{"formula": "InGaP2", "sg": "C2/m, #12", "measured": "InGaP2 (phase not stated): band gap = 1.86 eV (lattice-matched to GaAs; varies with ordering)", "xc": "r2SCAN meta-GGA", "calculated electronic band gap [eV]": 0.00}
{"formula": "InSe", "sg": "Pnnm, #58", "measured": "InSe (ε and β): band gap = 1.25 eV (298 K, direct, approximate)", "xc": "mBJ", "calculated electronic band gap [eV]": 0.86}
{"formula": "Mg3HgS4", "sg": "P-43m, #215", "case": "+3% (110) biaxial strain", "xc": "DFT (PBEsol)", "calculated electronic band gap [eV]": 1.61}
{"formula": "W2RhC", "sg": "P63/mmc", "xc": "HSEsol+SOC", "calculated electronic band gap [eV]": 0.00}
{"formula": "BeIn2SiN4", "sg": "I-42m, #121", "xc": "WC", "calculated electronic band gap [eV]": 1.33}
{"formula": "Sc2InYN4", "sg": "P4mm", "xc": "M06-SX", "calculated electronic band gap [eV]": 1.71}
{"formula": "TiNi5", "sg": "Cmmm, #65", "case": "-1% uniaxial strain parallel to [001]", "xc": "r2SCAN meta-GGA", "calculated electronic band gap [eV]": 0.00}
{"formula": "TiMg", "sg": "P4/nmm, #129", "xc": "GAM", "calculated electronic band gap [eV]": 0.00}
{"formula": "ZrTi3Ge2", "sg": "I4mm, #107", "xc": "HSE06 hybrid DFT", "calculated electronic band gap [eV]": 0.00}
{"formula": "CsCdCuSe2", "sg": "Cmme, #67", "case": "constrained to the CsMgCuSe2 lattice", "xc": "r2SCAN meta-GGA", "calculated electronic band gap [eV]": 2.12}
{"formula": "MoZn2Al", "sg": "P4/mmm, #123", "xc": "HISS", "calculated electronic band gap [eV]": 0.00}
{"formula": "Ir3InAl2", "sg": "P4/mmm", "case": "on the lattice of Ni3InAl2", "xc": "HSE12s", "calculated electronic band gap [eV]": 0.00}
{"formula": "LiAg2In3O6", "sg": "C2/m, #12", "xc": "HSE06 hybrid DFT", "calculated electronic band gap [eV]": 2.01}
{"formula": "Cu6InSb", "sg": "P-6m2, #187", "xc": "HSE06 hybrid DFT", "calculated electronic band gap [eV]": 0.00}
{"formula": "Ga4N3As", "sg": "P3m1, #156", "case": "-3% uniaxial strain parallel to [1-100]", "xc": "r2SCAN meta-GGA", "calculated electronic band gap [eV]": 0.00}
{"formula": "TiAlCo4", "sg": "F-43m", "xc": "PBEsol+DMFT", "calculated electronic band gap [eV]": 0.00}
{"formula": "YGaAl2N4", "sg": "P-42m, #111", "xc": "r2SCAN meta-GGA", "calculated electronic band gap [eV]": 2.30}
{"formula": "RuNi2Ag", "sg": "R-3m, #166", "case": "constrained to the CoNi2Ag lattice", "xc": "HSE06 hybrid DFT", "calculated electronic band gap [eV]": 0.00}
{"formula": "8H-SiC", "case": "P = 4 GPa", "measured": "SiC (8H, P63mc) at ambient pressure: band gap = 2.86 eV (indirect, exciton gap)", "xc": "TASK", "calculated electronic band gap [eV]": 2.42}
{"formula": "Sc2GaN3", "sg": "P-3m1, #164", "xc": "HSE06 hybrid DFT", "calculated electronic band gap [eV]": 1.86}
{"formula": "chalcopyrite CuGaSe2", "measured": "band gap = 1.68 eV (chalcopyrite)", "xc": "HSE06 hybrid DFT", "calculated electronic band gap [eV]": 1.35}
{"formula": "RuTiAl", "sg": "I4mm", "xc": "HSE12", "calculated electronic band gap [eV]": 0.00}
{"formula": "ScAlO3", "sg": "P2_1/m, #11", "xc": "DFT (PBEsol)", "calculated electronic band gap [eV]": 4.85}
{"formula": "HfZr2WN4", "sg": "P2/m, #10", "xc": "r2SCAN meta-GGA", "calculated electronic band gap [eV]": 0.00}